{"formula": "bare cubic TaN(100), distorted", "case": "surface Ta atom (bonded to H and 5 N; 0.6 Å below the adsorbate-free surface's top heavy atom; one of 3 alike) beside intact adsorbed SiH3(NiPr2), coverage 0.65 per nm²", "xc": "RPBE ΔSCF on r2SCAN+rVV10 geometries", "remark": "its lab check passed, but had no case like this; the thin slab distorts; the surface is metastable, as it has a lower form; the slab is probably too thin, so it may be 0.4 eV off; at best metastable, as a reacted form is lower", "core-level Ta 4f7/2 binding-energy shift (relative to the substrate's own line) [eV]": -0.30}